Q: What does AM05 give for the (010) surface plane of orthorhombic ordered W₀.₅Mo₀.₅Si₂ in Cmmm, orthorhombic (11.8 Å film)?
A: The electron work function is 4.36 eV.

Task: estimate the PBEsol result for the (111) surface plane of L12 Pd₃Sn in Pm-3m, cubic (9.2 Å film).
Answer: electron work function 4.84 eV